DFT (r2SCAN) gives Ni2HfSb (#194) a mean Bader basin volume (Ni) of 13.9 Å³, a mean Bader basin volume (Hf) of 13.7 Å³ and a mean Bader basin volume (Sb) of 20.9 Å³.

DFT (r2SCAN) predicts that Y2Ga2Si (#12) has a bulk modulus of 82 GPa.